Calculated properties

1. GaAl6As7 [R3], Se substituting for As (site 1 of 3), 1 in 28: SCAN (remark: doubtful: it includes the strain energy of another functional's geometry) substitution energy 0.5 eV
2. Ta₃N₅ (tritantalum pentanitride) [Cmcm], Zr atom occupying a Ta lattice site (site 2 of 2), substitution level 1/18: HSE06 hybrid DFT substitution energy 1.1 eV